{"formula": "KNbN2", "sg": "Pbca", "xc": "DFT-HSE06", "calculated min. direct gap [eV]": 3.21, "theoretical density [g/cm3]": 3.64, "energy relative to competing phases [meV per atom]": -182}